Stillinger-Weber (force field) run on Cd7S5Se2 (R3m, No. 160), uniaxially strained by +1% along [1-100] finished: atomic volume = 25.8 Å³ per atom